First-principles data

According to RPBE//r2SCAN+rVV10, the etch step (*O)2SiF2 + HF(g) + NH3(g) → (*O)SiF3 + *OH + NH3(g) (HF breaking the Si-O back bond, with NH3 as the proton's relay; once the site has reacted with 1 HF) on amorphous SiO2 with 4.1 F per nm² (at the Si that starts bonded to F at 1.56, F at 1.57, O at 1.60 and O at 1.60 Å, whose 1.60 Å bond breaks, 1.45 nm² cell) (remark: r2SCAN+rVV10 missed its lab check on barriers; one patch of a glass that a learned potential made; one site of one small amorphous model; the surface is metastable, as it has a lower form) has a forward barrier from the adsorbed state of 0.30 eV, a transition-state energy minus the sum of the isolated reactant energies of -0.10 eV, an E(TS) − E(adsorbed products) of 0.30 eV and an overall activation barrier including desorption (largest uphill energy difference from any state to a later one) of 0.30 eV. According to HSE06-D3(BJ)//r2SCAN+rVV10, the reaction Ga(C2H5)2* → GaH(C2H5)* + C2H4(g) (β-hydride elimination; the group's β H atom goes to the Ga atom that bore the alkyl) at the two atoms of one dimer (Ge-Ga(C2H5)2 and Ge-H) on otherwise H-passivated Ge(001)-2×1 surface (2.56 nm² cell) (remark: not checked against measurements) has an activation barrier of 1.50 eV, a reverse activation barrier measured from the adsorbed final state of 0.50 eV and an overall barrier height, largest energy difference between any state and a later, higher one, counting desorption of 1.61 eV.